We ran HSE06@PBE on CsAuTe [Pmma] (-3.6% biaxial strain in the (001) plane, other dimensions held) and found that its calculated minimum vertical band gap is 1.640 eV.

We ran PBE on SnSi7C8 [P3m1] (remark: doubtful: it includes the strain energy of another functional's geometry) and found that its enthalpy of formation is -0.04 eV per atom.

We ran Stillinger-Weber (force field) on CdZn5SeTe5 [P3m1] (+1.6% equibiaxial strain in (11-20)) and found that its volume per atom is 28.7 Å³/atom.

We ran PBE+U on EuRh9Ge4 [I4/mcm] and found that its volume per atom is 16.2 Å³/atom.

When TaTiN2 [P-6] is calculated with PET-OMat-S (machine-learned potential), the volume per atom is 11.1 Å³/atom.

We ran SevenNet-l3i5 (machine-learned potential) on Pt2Cu3Al3 [P-6m2] (remark: without LO-TO splitting) and found that its highest-frequency Γ mode without LO–TO splitting is 364 1/cm.

When CrTiHfN3 [P3m1] is calculated with PBEsol, the calculated energy gap is 0.00 eV.

We ran PBE on B2 RhAl [Pm-3m] and found that its N(E) within ~0.2 eV of E_F is 0.278 states/eV per atom, its average v_F is 5.038 10⁵ m/s, its isotropic shear modulus μ (Hill approximation) is 91.18 GPa, its E_Hill is 236.8 GPa, its elastic stiffness constant C11 is 289.3 GPa and its elastic stiffness constant C12 is 148.9 GPa.

We ran SevenNet-l3i5 (machine-learned potential) on FeCo3Si4 [R3] and found that its volume per atom is 10.9 Å³/atom.

We ran PET-OMat-S (machine-learned potential) on ZrWSiN [R3m] (remark: without LO-TO splitting) and found that its highest-frequency Γ mode without LO–TO splitting is 501 1/cm.

When CuSnO2 [P4mm] (under uniaxial strain of +4.5% in the [001] direction, other dimensions fixed) is calculated with PBE+D3(BJ), the N(E) within ~0.2 eV of E_F is 0.448 states/eV per atom, the average v_F is 3.155 10⁵ m/s and the uniaxial normal stress (compression negative) is 0.626 GPa.

When Sr2NbTiO6 [P4/mmm] is calculated with PBEsol, the enthalpy of formation is -3.15 eV per atom.